{"compound": "rhombohedral Li₈TaNb₇O₂₄", "space_group": "R3", "system": "conduction-band electrons", "method": "r2SCAN with spin–orbit coupling", "300 K Seebeck coefficient when doped to 1e+18 carriers per cubic centimeter [μV/K]": -722, "300 K Seebeck coefficient when doped to 1e+19 carriers per cubic centimeter [μV/K]": -524, "300 K Seebeck coefficient when doped to 1e+20 carriers per cubic centimeter [μV/K]": -330, "300 K Seebeck coefficient when doped to 1e+21 carriers per cubic centimeter [μV/K]": -158}
{"compound": "orthorhombic Ga₂S₃", "space_group": "Imm2", "system": "conduction-band electrons", "method": "HSE06 with spin–orbit coupling", "300 K Seebeck coefficient when doped to 1e+18 carriers per cubic centimeter [μV/K]": -323, "300 K Seebeck coefficient when doped to 1e+19 carriers per cubic centimeter [μV/K]": -144, "300 K Seebeck coefficient when doped to 1e+20 carriers per cubic centimeter [μV/K]": -41}
{"compound": "hexagonal Rb₂GeSi₃O₉", "space_group": "P6₃/m", "system": "conduction-band electrons", "method": "r2SCAN with spin–orbit coupling", "300 K Seebeck coefficient when doped to 1e+18 carriers per cubic centimeter [μV/K]": -392, "300 K Seebeck coefficient when doped to 1e+19 carriers per cubic centimeter [μV/K]": -202, "300 K Seebeck coefficient when doped to 1e+20 carriers per cubic centimeter [μV/K]": -60}
{"compound": "monoclinic Lu₂WO₆", "space_group": "P2/c", "system": "p-type conduction", "method": "r2SCAN with spin–orbit coupling", "remark": "The holes are so heavy that they may hop rather than move in bands, which the calculation assumes", "300 K Seebeck coefficient when doped to 1e+18 carriers per cubic centimeter [μV/K]": 800, "300 K Seebeck coefficient when doped to 1e+19 carriers per cubic centimeter [μV/K]": 602, "300 K Seebeck coefficient when doped to 1e+20 carriers per cubic centimeter [μV/K]": 403, "300 K Seebeck coefficient when doped to 1e+21 carriers per cubic centimeter [μV/K]": 202}
{"compound": "tetragonal CuInGeSe₄", "space_group": "I4̄", "system": "p-type conduction", "method": "r2SCAN with spin–orbit coupling", "remark": "The undoped crystal's own electrons and holes change the coefficient by 10 μV/K or more up to 10¹⁸ per cm³ at 900 K, and the second set's often at heavier doping and lower temperature too. Those values hang on the gap, and on giving electrons and holes the same relaxation time. r2SCAN usually makes a gap too narrow. HSE06 gives these bands a gap of 1.64 eV", "300 K Seebeck coefficient when doped to 1e+18 carriers per cubic centimeter [μV/K]": 495, "300 K Seebeck coefficient when doped to 1e+19 carriers per cubic centimeter [μV/K]": 310, "300 K Seebeck coefficient when doped to 1e+20 carriers per cubic centimeter [μV/K]": 174, "300 K Seebeck coefficient when doped to 1e+21 carriers per cubic centimeter [μV/K]": 88}
{"compound": "monoclinic Na₂TeO₃", "space_group": "P2₁/c", "system": "conduction-band electrons", "method": "HSE06 with spin–orbit coupling", "300 K Seebeck coefficient when doped to 1e+18 carriers per cubic centimeter [μV/K]": -580, "300 K Seebeck coefficient when doped to 1e+19 carriers per cubic centimeter [μV/K]": -383, "300 K Seebeck coefficient when doped to 1e+20 carriers per cubic centimeter [μV/K]": -193, "300 K Seebeck coefficient when doped to 1e+21 carriers per cubic centimeter [μV/K]": -56}
{"compound": "orthorhombic PrAsS", "space_group": "Pnma", "system": "conduction-band electrons", "method": "DFT-HSE06", "300 K Seebeck coefficient when doped to 1e+18 carriers per cubic centimeter [μV/K]": -83, "300 K Seebeck coefficient when doped to 1e+19 carriers per cubic centimeter [μV/K]": -132, "300 K Seebeck coefficient when doped to 1e+20 carriers per cubic centimeter [μV/K]": -39}
{"compound": "α-WO₃", "space_group": "P4/nmm", "system": "p-type conduction", "method": "HSE06 with spin–orbit coupling", "300 K Seebeck coefficient when doped to 1e+18 carriers per cubic centimeter [μV/K]": 656, "300 K Seebeck coefficient when doped to 1e+19 carriers per cubic centimeter [μV/K]": 457, "300 K Seebeck coefficient when doped to 1e+20 carriers per cubic centimeter [μV/K]": 259, "300 K Seebeck coefficient when doped to 1e+21 carriers per cubic centimeter [μV/K]": 75}